Computed values

r²SCAN+D3(BJ)-ATM predicts that Ga2 O3 S3 Si2 in P1 (remark: doubtful: it includes the strain energy of another functional's geometry) has an energy of formation of -1.42 eV per atom.
PET-MAD-S 1.6 (machine-learned potential) gives As1 Bi2 Sb1 Sc4 in P2/m an energy of formation of -1.10 eV per atom.
LDA predicts that Al1 Bi2 F1 O4 in C2/m (remark: doubtful: it includes the strain energy of another functional's geometry) has an energy of formation of -2.18 eV per atom.
r²SCAN+D4 gives Ga1 N4 P1 Zn2 in I4̄ an energy of formation of -0.66 eV per atom.
PBEsol predicts that O4 Se1 Te1 in C222₁ has an energy of formation of -0.88 eV per atom.
PBEsol predicts that In2 Si2 Y1 in I4/mmm has an energy of formation of -0.10 eV per atom.
PBEsol gives La1 N2 Zr1 in R3̄m an energy of formation of -1.70 eV per atom.
PET-OMAD-S (machine-learned potential) gives Li1 Ru2 W1 in Fm3̄m an energy of formation of -0.06 eV per atom.
HSE06 gives InGa2AsP2 in I-4m2 (remark: doubtful: it includes the strain energy of another functional's geometry) an energy of formation of -0.42 eV per atom.
PBEsol predicts that KRbRuSe2Cl4 in I-4m2 has an energy of formation of -0.89 eV per atom.
PET-OMat-S (machine-learned potential) predicts that Ag1 Nb5 in P4/mmm has an energy of formation of 0.12 eV per atom.
HSE06 predicts that Na2 Rb2 Te4 Ti1 in C222 has an energy of formation of -1.04 eV per atom.
PBEsol gives Al1 Ga1 In1 Sb3 in Imm2 an energy of formation of -0.09 eV per atom.
BLYP gives Hf1 O3 Sn1 in R3m an energy of formation of -2.74 eV per atom.
RPA@r²SCAN gives Al1 Mo2 Rh1 in Pmmm (remark: doubtful: it includes the strain energy of another functional's geometry) an energy of formation of -0.22 eV per atom.
PBEsol predicts that WPt in Pmma has an energy of formation of -0.27 eV per atom.